First-principles data

At the HSE06 level, rhombohedral Al1 In4 N1 Sb4 [R3m] shows a DOS within ~0.2 eV of EF of 0.111 states/eV per atom.